DFT results

When rhombohedral La6IrO12 [R-3, #148] (ε_biax = +3% in the (0001) plane, all other strains zero) is calculated with mBEEF, the largest single-site spin moment (m_max) is 1.592 Bohr magnetons.

When trigonal CuCoRhF6 [P312, #149] (parallel spin configuration) is calculated with TM, the largest single-site spin moment (m_max) is 2.691 Bohr magnetons.

We ran DFT-r2SCAN on orthorhombic Li3TaNb2Co3Al3 [Imm2, #44] (Imm2-ordered, unlike-pair fraction 33%) (remark: doubtful) and found that its largest single-site spin moment (m_max) is 0.134 Bohr magnetons.

We ran sX-LDA on trigonal VPt3Se6Te2 [P3m1, #156] and found that its largest single-site spin moment (m_max) is 2.175 Bohr magnetons.

We ran HSE12 on tetragonal CoPtNi2 [I-4m2, #119] and found that its largest single-site spin moment (m_max) is 2.352 Bohr magnetons.

We ran DFT-r2SCAN on orthorhombic Ba2InMnO5 [Ima2, #46] and found that its largest single-site spin moment (m_max) is 3.760 Bohr magnetons.

We ran DFT-r2SCAN on trigonal CsFeO6I [P312, #149] (at 5 gigapascals) and found that its largest single-site spin moment (m_max) is 1.785 Bohr magnetons and its median optical transition energy is 5.617 eV.

We ran DFT-r2SCAN on tetragonal NaLi2MoO4 [I-42m, #121] and found that its largest single-site spin moment (m_max) is 0.737 Bohr magnetons and its median optical transition energy is 7.403 eV.

We ran r2SCAN+D3(BJ) on monoclinic BaVI4 [P2/m, #10] (parallel spin configuration) and found that its largest single-site spin moment (m_max) is 2.566 Bohr magnetons.

We ran DFT-HSE06 on orthorhombic Hf2TiCrN4 [Imma, #74] (Imma-ordered, unlike-pair fraction 62%) and found that its largest single-site spin moment (m_max) is 2.537 Bohr magnetons.

We ran DFT-PBEsol on orthorhombic BaCeAuTe3 [Cmcm, #63] and found that its largest single-site spin moment (m_max) is 0.937 Bohr magnetons.

In the lab, Mn2N (orthorhombic, Pbcn) shows an ordered moment of 1.6 μB (for Mn, 120 K). When Mn2N [P-31m] (spins up-up-down) is calculated with DFT-HSE06, the largest single-site spin moment (m_max) is 2.974 Bohr magnetons.